crystal; space group; case; method; remark; density of electronic states g(E) within roughly 0.4 eV on either side of the Fermi level [states/eV per atom]
hexagonal pentatitanium trisilicide; -; germanium incorporated on the silicon sublattice, with 8.33% germanium; rSCAN; -; 0.629
ordered Zr0.5Ti0.5Si2; P2_1/m, monoclinic; -; r2SCAN+rVV10; -; 0.256
Ti3Mo3C4Si2; P3m1, trigonal; -; PBE; -; 0.492
GeSSe; P3m1, trigonal; neutral sulfur interstitial, 24-site supercell; r2SCAN+rVV10; doubtful; 0.234